First-principles data

r2SCAN+rVV10 run on CsNi3Ge3Si [R-3m], spin polarisation off finished: volume = 18.9 Å³/atom
r2SCAN meta-GGA run on WReAl2B2 [Amm2], interstitial H (H_{i}) finished: binding energy of one added H atom = -1.46 eV, volume that one added H atom takes up = 2.9 Å³, change of the cell's net moment with one H atom added = 0.00 μB
r2SCAN meta-GGA run on Ir2B(0001) [P63/mmc] finished: surface energy = 2.06 J/m2
r2SCAN+rVV10 run on Ca2SiS4 [Pnma] finished: bulk modulus = 48 GPa